Ge(111), with one H on each top Ge atom, etch step (*Ge)GeH2F + HF(g) + H2O(g) → *GeH + GeH2F2(g) + H2O(g) (HF breaking the last Ge-Ge back bond, with H2O as the proton's relay), 1.25 nm² cell | HSE06-D3(BJ)//r2SCAN+rVV10 (remark: its k-points omit Γ, so the gap may be too wide; the saddle covers only part of the step) | calculated band gap of the thin slab at the transition state, including surface states: 1.77 eV